We ran DFT (r2SCAN) on intermetallic Zr3NbPd8 (space group C2/m) and found that its bulk modulus is 171 GPa. We ran DFT-PBEsol on kesterite CdCu2GeS4 and found that its bulk modulus is 79 GPa. We ran DFT-PBEsol on NbMn4Mg (space group F-43m) and found that its bulk modulus is 212 GPa. When calcium iridium boride (CaIrB) (space group P-6m2) is calculated with PET-OMat-S (machine-learned potential), the bulk modulus is 98 GPa.